First-principles data

MnFeNi (space group I4mm) | MEAM (force field) (remark: not the ground state) | bulk modulus B0 161 GPa
L10 PdPt (space group P4/mmm) | PET-OMat-S (machine-learned potential) | bulk modulus B0 204 GPa
Ga3As2PO12 (space group C2) | PBEsol | bulk modulus B0 35 GPa
ReSnS2Te2 (space group Imm2) | SevenNet-l3i5 (machine-learned potential) | bulk modulus B0 16 GPa
Au-Cu-Sn compound AuCuSn2 (space group P-3m1) | PBEsol | bulk modulus B0 94 GPa
barium manganese oxide (Ba2MnO3) (space group C2/c) | rigid-ion Morse (force field) (remark: not the ground state) | bulk modulus B0 60 GPa
ScInGaAlO6 (space group R3) | PBEsol | bulk modulus B0 199 GPa